1. W₂SSe₃ [P3m1, #156]: r²SCAN+rVV10 computed lowest direct bandgap 1.341 eV
2. Ba₂S₃ [I4₁md, #109], +3% [001] uniaxial strain: HSE06@PBE computed lowest direct bandgap 2.568 eV